crystal & symmetry & method & result \\
\hline
trigonal Na$_2$GePoO$_6$ & P$\bar{3}$1c & r²SCAN + spin-orbit coupling & valence-band spin-splitting energy 0.00 meV; spin-splitting coefficient α$_{VB}$ 0.00 eV Å; conduction-band spin splitting Δ$_c$ 0.00 meV; spin-splitting coefficient α for conduction electrons 0.00 eV Å \\
orthorhombic BaPdF$_4$ & Fddd & r²SCAN + spin-orbit coupling & valence-band spin-splitting energy 0.00 meV; spin-splitting coefficient α$_{VB}$ 0.00 eV Å; conduction-band spin splitting Δ$_c$ 0.00 meV; spin-splitting coefficient α for conduction electrons 0.00 eV Å \\
C28H24N2O2S & C2 & r²SCAN + spin-orbit coupling & valence-band spin-splitting energy 0.00 meV; conduction-band spin splitting Δ$_c$ 0.00 meV \\
Mg2BiBr & Cmcm & r²SCAN + spin-orbit coupling & valence-band spin-splitting energy 0.00 meV; spin-splitting coefficient α$_{VB}$ 0.00 eV Å; conduction-band spin splitting Δ$_c$ 0.00 meV; spin-splitting coefficient α for conduction electrons 0.00 eV Å \\
orthorhombic C$_2$H$_2$O$_4$ & Pbca & r²SCAN + spin-orbit coupling & valence-band spin-splitting energy 0.00 meV; spin-splitting coefficient α$_{VB}$ 0.00 eV Å; conduction-band spin splitting Δ$_c$ 0.00 meV; spin-splitting coefficient α for conduction electrons 0.00 eV Å \\
tetragonal Cs$_2$AgNbO$_4$ & I$\bar{4}$ & r²SCAN + spin-orbit coupling & valence-band spin-splitting energy 110 meV; conduction-band spin splitting Δ$_c$ 0.00 meV \\
Al2C & P63/mmc & r²SCAN + spin-orbit coupling & valence-band spin-splitting energy 0.00 meV; spin-splitting coefficient α$_{VB}$ 0.00 eV Å; conduction-band spin splitting Δ$_c$ 0.00 meV; spin-splitting coefficient α for conduction electrons 0.00 eV Å \\
monoclinic Cu$_2$ZnSiS$_4$ & Pc & r²SCAN + spin-orbit coupling & valence-band spin-splitting energy 0.00 meV; spin-splitting coefficient α$_{VB}$ 0.05 eV Å; conduction-band spin splitting Δ$_c$ 0.00 meV \\